Computed values

According to r2SCAN on r2SCAN+rVV10 geometries, a free-standing (001) film of 6 cation layers cut from monoclinic (P21/c) Hf0.5Zr0.5O2 (Hf and Zr in alternate planes, 2×1 cell, bare, doped with 1 Y for Hf and 1 interstitial H per 53 Å² cell, dopants in the second cation layer at the face with the lower vacuum level before doping) (remark: not checked against measurements; includes a move of the H to the surface) has an Y substitution energy, bixbyite Y2O3 and H2O in, monoclinic HfO2 out of -0.910 eV per Y and a Δ(ΔE_vac) on doping (higher minus lower vacuum-level face of the undoped film) of 1.38 eV.